Simulation summary

r2SCAN predicts that a free-standing 0.8 nm thick (0001) film of MoP in P-6m2 (5 atomic layers, both faces Mo-terminated, with 5.5 Cl atoms/nm² adsorbed in an ordered layer on the top face) has a relaxed d_1,2 (top layer = 1) of 1.453 Å, a relaxed d_2,3 (top layer = 1) of 1.639 Å and a relaxed d_3,4 (top layer = 1) of 1.667 Å.
LAK on r2SCAN geometries predicts that an O atom (bonded to 2 In and 1 Ga at 1.83 to 2.09 Å) in a-InGaO (In:Ga = 1:1) (no defects, quench #1) (remark: such values missed their lab check; a learned potential made the glass) has a ¹⁷O quadrupole coupling constant (C_Q) of 4.42 MHz.
PBEsol ΔSCF on r2SCAN+rVV10 geometries gives a C atom (in C7H6O; bonded to H, O and C, and to C of the surface) of reacted benzaldehyde (turned into C8H9O (with CH3 from the slab, on Si)) on amorphous SiO2 with 4.1 Si-CH3 per nm² (coverage 0.69 per nm²) (remark: not checked against measurements; one small patch, and a learned potential made the glass; other products may be lower) a core-level C 1s binding-energy shift (relative to C bonded to H, O and C in gaseous benzaldehyde) of -1.84 eV.
scalar-relativistic CCSD(T) gives an isolated pair of neutral Sc and Bi atoms (lowest electronic state found, head-on collision, by centre-of-mass energy) (remark: not checked against measurements; lacks spin-orbit coupling, which matters here) a classical turning point at 1 eV of 2.100 Å, a classical turning point at 3 eV of 1.986 Å, a classical turning point at 10 eV of 1.770 Å, a classical turning point at 30 eV of 1.501 Å and a classical turning point at 100 eV of 1.185 Å.
HSE06 gives a vacant Si site near the boundary between SiO2 and a Si(110) substrate (site with 4 bonded Si neighbours, 4.7 Å into Si from interface 1) (remark: one site in one model; one charge is only metastable; a nearby site is lower; a lower state of another sort isn't counted; this method missed its lab check) a Fermi energy relative to the Si VBM at which charge states +2 and +1 are equally stable of -0.24 eV, an E_CBM(Si) − ε(+2/+1) of 1.37 eV, a (+2/+1) charge transition level above the a-SiO2 VBM of 3.30 eV, a depth of the (+2/+1) defect level below the conduction band edge of amorphous SiO2 of 4.17 eV, a Fermi energy relative to the Si VBM at which charge states +1 and 0 are equally stable of -0.17 eV and an E_CBM(Si) − ε(+1/0) of 1.30 eV.
r2SCAN predicts that a substitutional Ni dopant in Mo (remark: the same calculation in PBEsol missed its lab check) has an elastic dipole P, with Pij = P δij (positive for expansion of the host) of -7.3 eV.
rev-vdW-DF2 gives an adlayer of Cp on Al-terminated θ-CuAl2(001) (1.83 nm² cell) (remark: not checked against measurements; the surface itself rearranges) an E_f per adsorbate at 4.4 nm⁻² (average, referenced to CH4(g) and H2(g)) of 5.50 eV, an E_f per adsorbate at 4.9 nm⁻² (average, referenced to CH4(g) and H2(g)) of 5.71 eV and an E_f per adsorbate at 5.5 nm⁻² (average, referenced to CH4(g) and H2(g)) of 5.98 eV.
PBEsol on r2SCAN geometries gives 1/2[110](001) slip in Si in Fd-3m (d = 1.36 Å between the atomic planes on either side of the cut) (remark: not checked against measurements) an unstable stacking fault energy γ_usf with relaxation only normal to the slip plane of 2453 mJ/m².
r2SCAN gives Si on C's site next to interstitial C in 4H-SiC in P63mc (4H polytype, charge 0, C1 symmetry, local vibrational mode: the 3rd highest of 3, mostly of atoms other than the defect's C, in a phonon gap) a squared amplitude of the normalized mass-weighted eigenvector on a Si atom 1.85 Å from the defect C of 0.44, a fraction of the mode's kinetic energy on a nearby Si atom (larger contribution of 2 such atoms) of 0.21 and a squared amplitude of the normalized mass-weighted eigenvector on a nearby Si atom (smaller value of 2 such atoms) of 0.21.
PBEsol ΔSCF on r2SCAN+rVV10 geometries predicts that a Ru atom (in C8H10O2Ru; bonded to 6 C, and to Ti of the surface) of the adsorbed product of the step Ru(dmbd)(CO)3 → Ru(dmbd)(CO)2* + CO* (dmbd = 2,3-dimethylbutadiene) on bare TiN(100) (coverage 0.86 per nm²) (remark: its lab check passed, but had no case like this; its calibration, in a metal, may not carry over; the product may have lower forms; less sure for a transition metal in a compound) has a binding energy of the Ru 3d5/2 photoemission line (zero at the Fermi level, calibrated using one measured line) of 280.34 eV.
HSE06 predicts that Zn-site Cd in OZn (Δμi = 0 for all elements, relative to the elemental phases) (remark: not checked against measurements) has a formation energy for EF in the middle of the band gap of 1.35 eV, a lowest-formation-energy charge state at midgap of 0.00 e and a formation energy (charge 0, Fermi level at VBM) of 1.35 eV.
optB88-vdW//r2SCAN+rVV10 predicts that the reaction [C6H5S]* + HfCl4 → Cl* + [C6H5S]HfCl3 at a full inhibitor layer of benzenethiol (bound by PhSH + OH* → C6H5S* + H2O; 4.2 per nm²), less one molecule per cell, on amorphous HfO2 surface bearing 6.7 OH groups per nm² (lateral cell area: 1.19 nm²) (remark: not checked against measurements; in the adsorbed product the ligand only bridges to the surface; one patch of a glass that a learned potential made) has a reaction energy from the separated reactants to the adsorbed products of -0.98 eV.
r2SCAN predicts that titanium-doped ZrO2 in the polar Pca2_1 phase, Ti on 6.25% of cation sites ((001)-oriented film, ε = -1% (biaxial), one Zr30Ti2O64 special quasirandom structure, monodomain, x1 along the long cell axis, x3 along P referenced to fluorite) (remark: not checked against measurements) has an effective piezoelectric coefficient d33,f of a clamped film along the film normal of -4.26 pm/V.
ωB97M-V/SMD//B3LYP-D4 predicts that the aqueous cleavage of the Si-Si bond of SiH2(OH)-SiH2CH3 (a cluster model of carbon-doped silicon) by F⁻ (3 additional explicit water molecules, 1 M etchant, associative mechanism) (remark: this method missed its lab check) has a ΔG‡(25 °C, largest rise from reactants or any earlier minimum) of 81.0 kJ/mol, a log10 of the per-bond transition state theory rate in s⁻¹ at 25 °C in 1 M etchant of -1.4 and a log10 of the dilute-limit bimolecular TST rate constant per bond in M⁻¹ s⁻¹ at 25 °C of -1.4.
r2SCAN+rVV10//rev-vdW-DF2 predicts that the elementary step C2H2* → CHC* + H* over the silicon-terminated (021) facet of C49-phase TiSi2 (axis convention a < c < b) (remark: not checked against measurements) has a reaction energy E_rxn, non-interacting separate adsorbates of 0.15 eV.
r2SCAN+rVV10 predicts that single Sc atom on free-standing ML h-BN with an B-rich 5-7 tilt grain boundary (B-B bonds, misorientation 21.8°) (remark: not checked against measurements; assumes that the spin changes freely) has an activation energy for passing through the sheet from above, starting from the landing site of 2.91 eV and a crossing barrier from the lower face to the upper face, with the landed adatom as initial state of 3.30 eV.